Calculated properties

With r²SCAN+rVV10, we obtain for a free-standing HfO<sub>2</sub> slab (parent phase: monoclinic P21/c, orientation: (011), cation layers: 8) (HCl adsorbed on both faces, 1 per 37 Å² on each) (remark: not checked against measurements) a tensile (+) or compressive (−) surface stress along the cell's 5.09 Å axis of -1.73 N/m, a diagonal component of the surface stress tensor perpendicular to the 5.09 Å lattice vector (tension taken as positive) of 1.94 N/m and an abs. shear surface stress (along the 5.09 Å cell axis) of 0.16 N/m.